Calculated properties

Q: What does HSE06@PBE give for HAlO2 in Cmc21 (+1.6% equibiaxial strain in (010))?
A: The computed E_gap is 7.13 eV.